Simulation summary

a single Ag adatom at a B step (with a triangular microfacet) of Al(111); r2SCAN+rVV10 (remark: this method missed its lab check on metal adatoms); adsorption energy at the step foot, relative to the free atom (negative = bound) -3.060 eV